Simulation summary

crystal  symmetry  method  unit-cell parameter a [Å]  c [Å]
Rh2AgSe4  I4_1/amd, no. 141  r2SCAN  7.481  10.58